formula, space group, system, functional, remark, ΔE_sub [eV]
ordered InTe0.25S0.75, Pm, "Bi_Te, substituted fraction x = 1/4", MS-B86bl, doubtful: it includes the strain energy of another functional's geometry, 1.6
rhombohedral BaBiO3, R-3, "Y substituting for Bi (site 1 of 2), 1 in 6", DFT (LDA), doubtful: it includes the strain energy of another functional's geometry, -6.8
Hf8Si, I4/mmm, "Ti_Hf (next to 10 Hf and 2 Si), substituted fraction x = 1/24", DFT-PBEsol, -, 0.0
inverse Heusler Mn2CoGa, -, "In_Mn (next to 4 Co and 4 Mn), substituted fraction x = 1/16", DFT-r2SCAN, doubtful, 0.9
monoclinic zinc diarsenide, -, "Au_Zn (site 1 of 2), substituted fraction x = 1/16", SevenNet-0+D3(BJ) (machine-learned potential), -, 0.2
Sn2Ge5, Cm, "As_Ge (site 3 of 10), substituted fraction x = 1/30", DFT-r2SCAN, doubtful, 0.2
Be17Zr2, R-3m, "Y_Zr, substituted fraction x = 1/4", DFT-r2SCAN, -, 1.1
CrB-type ScSi, Cmcm, "Ru substituting for Si, 1 in 14", PET-OMat-S (machine-learned potential), -, 1.1
HfGeO4, I41/a, "Re substituting for Hf, 1 in 10", r²SCAN+rVV10, -, 9.5
alpha-Sn, Fd-3m, "Ni substituting for Sn, 1 in 32", DFT-HSE06, doubtful, 1.8
Au5In, P4/mmm, "Ga_In, substituted fraction x = 1/4", DFT-PBEsol, -, 0.1
Nb5Se4, I4/m, "Bi substituting for Nb (7-fold site), 1 in 15", SG4, -, 3.6